Calculated properties

At the PBE0-D3(BJ)//ωB97X-D3(BJ) level, the electron-attachment-induced cleavage of vapor-phase SeBr3 into neutral SeBr2 and the atomic bromine anion (remark: not checked against measurements) shows a thermochemical onset at 0 K of -2.33 eV.

According to PBE0-D3(BJ)//ωB97X-D3(BJ), the gas-phase dissociative electron attachment e⁻ + C6H5F → C6H4F⁻ (SMILES Fc1[c]cccc1) + H (parent molecule: fluorobenzene) (remark: not checked against measurements) has a thermochemical onset at 0 K of 3.21 eV.